1. Sc2Os3Al (P63/mmc): r2SCAN net spin moment 0.00 Bohr magnetons per atom
2. Li3MgCd2Sb3 (Imm2): optB86b-vdW net spin moment 0.00 Bohr magnetons per atom